| compound | case | functional | remark | quadrupole coupling C_Q of ¹⁷O [MHz] | field-gradient asymmetry η |
|---|---|---|---|---|---|
| amorphous InGaZnO4 of low density (5.24 g/cm³) | O atom (bonded to 2 In and 1 Ga; 2.33 Å from the defect) at an O vacancy (charge +2; the missing O was bonded to 2 In and 2 Zn; nearest metals In at 2.4 Å, Zn at 2.4 Å, Zn at 2.5 Å, In at 2.7 Å and Ga at 3.4 Å) | r2SCAN | such values missed their lab check; a learned potential made the glass | -4.69 | 0.82 |